Calculations on monoclinic Co4 Ga1 Y4 in No. 12 with r²SCAN with spin–orbit coupling yield a magnetic anisotropy constant K of 0.35 MJ/m³, a magnetocrystalline energy of 0.095 meV per magnetic atom, an anisotropy field of 3.9 T, a magnetic hardness parameter κ of 2.98 and an upper bound on (BH)_max of 10 kJ/m³.
Calculations on cubic Gd1 Ni1 Sb1 in No. 216 with r²SCAN with spin–orbit coupling yield a magnetic anisotropy constant K of -0.64 MJ/m³ and a magnetocrystalline energy of -0.26 meV per magnetic atom.
With r²SCAN with spin–orbit coupling, we obtain for tetragonal C1 Co4 Fe2 Ga2 in No. 139 a magnetic anisotropy constant K of 0.26 MJ/m³ and a magnetocrystalline energy of 0.027 meV per magnetic atom.
With r²SCAN with spin–orbit coupling, we obtain for orthorhombic Cr3 O8 in No. 58 a magnetic anisotropy constant K of 0.10 MJ/m³ and a magnetocrystalline energy of 0.098 meV per magnetic atom.
Calculations on triclinic Ca2 Cr3 O8 in No. 2 with r²SCAN with spin–orbit coupling yield a magnetic anisotropy constant K of 0.37 MJ/m³, a magnetocrystalline energy of 0.12 meV per magnetic atom, an anisotropy field of 2.0 T, a magnetic hardness parameter κ of 1.48 and an upper bound on (BH)_max of 42 kJ/m³.
With r²SCAN with spin–orbit coupling, we obtain for monoclinic F6 Hf1 V1 in No. 12 a magnetic anisotropy constant K of 0.0057 MJ/m³ and a magnetocrystalline energy of 0.0047 meV per magnetic atom.
Calculations on Fe5NiAl6 in Cmmm with r²SCAN with spin–orbit coupling yield a magnetic anisotropy constant K of 0.14 MJ/m³, a magnetocrystalline energy of 0.026 meV per magnetic atom and an anisotropy field of 1.6 T.
Calculations on orthorhombic Co2 Ni1 in No. 71 with r²SCAN with spin–orbit coupling yield a magnetic anisotropy constant K of 1.15 MJ/m³, a magnetocrystalline energy of 0.076 meV per magnetic atom, an anisotropy field of 1.8 T, a magnetic hardness parameter κ of 0.75 and an upper bound on (BH)_max of 507 kJ/m³.
With r²SCAN with spin–orbit coupling, we obtain for tetragonal Al1 Cr2 V3 in No. 123 a magnetic anisotropy constant K of -0.62 MJ/m³ and a magnetocrystalline energy of -0.063 meV per magnetic atom.
Calculations on monoclinic Fe1 Ni2 Pt8 in No. 12 with r²SCAN with spin–orbit coupling yield a magnetic anisotropy constant K of 2.65 MJ/m³, a magnetocrystalline energy of 0.87 meV per magnetic atom, an anisotropy field of 11 T, a magnetic hardness parameter κ of 3.10 and an upper bound on (BH)_max of 69 kJ/m³.
Calculations on tetragonal Ni3 Ti4 V1 in No. 123 with r²SCAN with spin–orbit coupling yield a magnetic anisotropy constant K of 0.023 MJ/m³ and a magnetocrystalline energy of 0.0079 meV per magnetic atom.
With r²SCAN with spin–orbit coupling, we obtain for monoclinic Co2 Pt4 Rh3 in No. 12 a magnetic anisotropy constant K of 2.59 MJ/m³, a magnetocrystalline energy of 1.0 meV per magnetic atom and an anisotropy field of 8.3 T.
With r²SCAN with spin–orbit coupling, we obtain for hexagonal Al1 Ti1 V1 in No. 194 a magnetic anisotropy constant K of -0.063 MJ/m³ and a magnetocrystalline energy of -0.018 meV per magnetic atom.
Calculations on V5Au in Cmmm with r²SCAN with spin–orbit coupling yield a magnetic anisotropy constant K of 0.31 MJ/m³ and a magnetocrystalline energy of 0.055 meV per magnetic atom.
Calculations on hexagonal Co3 Ni2 Y1 in No. 191 with r²SCAN with spin–orbit coupling yield a magnetic anisotropy constant K of 2.64 MJ/m³, a magnetocrystalline energy of 0.27 meV per magnetic atom, an anisotropy field of 8.0 T, a magnetic hardness parameter κ of 2.20 and an upper bound on (BH)_max of 136 kJ/m³.
With r²SCAN with spin–orbit coupling, we obtain for tetragonal Mn1 Rh2 Zn1 in No. 123 a magnetic anisotropy constant K of 0.59 MJ/m³ and a magnetocrystalline energy of 0.20 meV per magnetic atom.
With r²SCAN with spin–orbit coupling, we obtain for orthorhombic Co5 Cr3 in No. 65 a magnetic anisotropy constant K of 0.49 MJ/m³, a magnetocrystalline energy of 0.036 meV per magnetic atom, an anisotropy field of 2.1 T, a magnetic hardness parameter κ of 1.34 and an upper bound on (BH)_max of 69 kJ/m³.
Calculations on rhombohedral Cr1 Mn3 Se8 in No. 166 with r²SCAN with spin–orbit coupling yield a magnetic anisotropy constant K of 0.49 MJ/m³, a magnetocrystalline energy of 0.20 meV per magnetic atom and an anisotropy field of 2.4 T.
Calculations on tetragonal Fe1 Rh1 Se2 in No. 115 with r²SCAN with spin–orbit coupling yield a magnetic anisotropy constant K of 0.25 MJ/m³ and a magnetocrystalline energy of 0.12 meV per magnetic atom.
Calculations on tetragonal Mn1 Ni9 Ta2 in No. 123 with r²SCAN with spin–orbit coupling yield a magnetic anisotropy constant K of -0.45 MJ/m³ and a magnetocrystalline energy of -0.39 meV per magnetic atom.
With r²SCAN with spin–orbit coupling, we obtain for TiFeCoSn in F-43m a magnetic anisotropy constant K of -0.44 MJ/m³ and a magnetocrystalline energy of -0.076 meV per magnetic atom.
Calculations on monoclinic Co3 Fe1 P4 in No. 6 with r²SCAN with spin–orbit coupling yield a magnetic anisotropy constant K of 0.010 MJ/m³ and a magnetocrystalline energy of 0.0028 meV per magnetic atom.
Calculations on tetragonal C1 Co1 In1 Sc2 in No. 123 with r²SCAN with spin–orbit coupling yield a magnetic anisotropy constant K of 0.074 MJ/m³ and a magnetocrystalline energy of 0.037 meV per magnetic atom.
With r²SCAN with spin–orbit coupling, we obtain for cubic Cr1 Zn7 in No. 225 a magnetic anisotropy constant K of -0.0074 MJ/m³ and a magnetocrystalline energy of -0.0052 meV per magnetic atom.
Calculations on Y2MgCo2 in Immm with r²SCAN with spin–orbit coupling yield a magnetic anisotropy constant K of 0.11 MJ/m³ and a magnetocrystalline energy of 0.034 meV per magnetic atom.
Calculations on orthorhombic Co2 Ga1 Hf2 in No. 71 with r²SCAN with spin–orbit coupling yield a magnetic anisotropy constant K of 1.14 MJ/m³, a magnetocrystalline energy of 0.28 meV per magnetic atom, an anisotropy field of 12 T, a magnetic hardness parameter κ of 5.07 and an upper bound on (BH)_max of 11 kJ/m³.
With r²SCAN with spin–orbit coupling, we obtain for rhombohedral Cr3 Mg2 Mn1 S8 in No. 166 a magnetic anisotropy constant K of 0.0067 MJ/m³, a magnetocrystalline energy of 0.0028 meV per magnetic atom, an anisotropy field of 0.030 T, a magnetic hardness parameter κ of 0.16 and an upper bound on (BH)_max of 13 kJ/m³.
With r²SCAN with spin–orbit coupling, we obtain for tetragonal Pd1 Ti1 V1 in No. 129 a magnetic anisotropy constant K of 0.022 MJ/m³ and a magnetocrystalline energy of 0.0060 meV per magnetic atom.
Calculations on tetragonal Al5 Hf1 Mn1 Ni1 in No. 107 with r²SCAN with spin–orbit coupling yield a magnetic anisotropy constant K of -0.62 MJ/m³ and a magnetocrystalline energy of -0.46 meV per magnetic atom.
Calculations on monoclinic Al1 Fe1 Ni3 in No. 12 with r²SCAN with spin–orbit coupling yield a magnetic anisotropy constant K of 0.26 MJ/m³, a magnetocrystalline energy of 0.030 meV per magnetic atom, an anisotropy field of 0.82 T, a magnetic hardness parameter κ of 0.72 and an upper bound on (BH)_max of 126 kJ/m³.
Calculations on tetragonal As4 Co3 La2 Ru1 in No. 115 with r²SCAN with spin–orbit coupling yield a magnetic anisotropy constant K of -0.19 MJ/m³ and a magnetocrystalline energy of -0.21 meV per magnetic atom.
Calculations on tetragonal Ga1 Mn4 Ti5 in No. 123 with r²SCAN with spin–orbit coupling yield a magnetic anisotropy constant K of -0.028 MJ/m³ and a magnetocrystalline energy of -0.012 meV per magnetic atom.